Calculated properties

When the (111) face of CrB-type NiB (no spin) is calculated with r2SCAN meta-GGA, the E_vac − EF is 5.28 eV.
We ran r2SCAN meta-GGA on the (210) face of SnNiLa (Pnma) (no spin) and found that its E_vac − EF is 3.35 eV.
When the (10-12) face of CuPrSi (P6_3/mmc) is calculated with r2SCAN meta-GGA, the E_vac − EF is 3.49 eV.
We ran r2SCAN+rVV10 on the (100) face of B1 VC and found that its E_vac − EF is 4.34 eV. As measured, VC (Fm-3m) has a work function of 3.85 eV (298 K).
We ran r2SCAN+rVV10 on the (102) face of Ni2LaSi2 (I4/mmm) (no spin) and found that its E_vac − EF is 4.08 eV.
We ran r2SCAN meta-GGA on the (201) face of RhYGe (Pnma) and found that its E_vac − EF is 3.58 eV.
When the (211) face of Tl2Pd (I4/mcm) is calculated with r2SCAN+rVV10, the E_vac − EF is 3.88 eV.
When the (211) surface of Th2Al (I4/mcm) is calculated with DFT (PBE), the E_vac − EF is 3.50 eV.
When the (11-22) surface of NbAu2 (P6/mmm) is calculated with r2SCAN meta-GGA, the E_vac − EF is 4.74 eV.
We ran DFT (PBE) on the (110) surface of CsCl-type LaZn (Pm-3m) and found that its E_vac − EF is 2.96 eV.
We ran r2SCAN+rVV10 on the (101) surface of K3Au5In (Imma) and found that its E_vac − EF is 2.68 eV.
When the (010) face of IrTi (Cmcm) is calculated with DFT (PBE), the E_vac − EF is 4.60 eV.
When the (111) face of fluorite-type In2Pt is calculated with DFT (PBE), the E_vac − EF is 4.08 eV.
When the (010) face of Pd4P (Cmmm) is calculated with r2SCAN meta-GGA, the E_vac − EF is 4.98 eV.
When the (0001) face of Re3Mo9Zr4Y2 (P-3m1) is calculated with DFT (PBE), the E_vac − EF is 2.72 eV.
We ran r2SCAN meta-GGA on the (101) face of MnDySi (Pnma) and found that its E_vac − EF is 3.09 eV.